Calculated properties

4H-silicon carbide, H–Be complex (H_i–Be_Si), 4H host, S = 1/2 center on the quasi-cubic silicon lattice site, net charge 0, near-C1 geometry by hybrid DFT (HSE06) → net spin on all the Be atoms 0.05 electrons, net spin on all the C atoms 0.91 electrons, net spin on all the H atoms 0.01 electrons, net spin on all the Si atoms 0.03 electrons
monoclinic zirconium oxide, Be dopant on a Zr site, charge state -1, total spin 1/2, approximate point group C1 by hybrid DFT (HSE06) (remark: this charge is never the stable one) → net spin on all the Be atoms 0.00 electrons, net spin on all the O atoms 1.03 electrons, net spin on all the Zr atoms -0.03 electrons
beta-gallia, Ge–Be complex (Ge_Ga–Be_Ga), defect charge +1, S = 1/2, Ga positions (4 × O, d_avg = 1.84 Å) and (4 × O, d_avg = 1.84 Å), ~C1 point symmetry by hybrid DFT (HSE06) → net spin on all the Be atoms -0.01 electrons, net spin on all the Ga atoms -0.02 electrons, net spin on all the Ge atoms 0.00 electrons, net spin on all the O atoms 1.02 electrons
C [Fd-3m], Be on C's site next to Be on C's site, charge 0, spin 1, about C3v symmetry by hybrid DFT (HSE06) → net spin on all the Be atoms 0.19 electrons, net spin on all the C atoms 1.81 electrons